{"formula": "O vacancy near the interface of orthorhombic Hf0.5Zr0.5O2(100) on amorphous SiO2", "case": "in the amorphous SiO2, 5.7 Å away from interface 1", "xc": "HISS", "remark": "one site in one model; shallow levels aren't counted; includes a wider rearrangement of the stack", "stable charge with the Fermi level at the VBM of orthorhombic Hf0.5Zr0.5O2 [e]": 2, "stable charge with the Fermi level at the CBM of orthorhombic Hf0.5Zr0.5O2 [e]": 0.00}